[MACE-MPA-0 (machine-learned potential)] monoclinic ordered PbS0.4Se0.2Te0.4 in C2/m: energy of formation = -0.5 eV/atom
[HISS] hexagonal AuSrP in P63/mmc: calculated band gap = 0.2 eV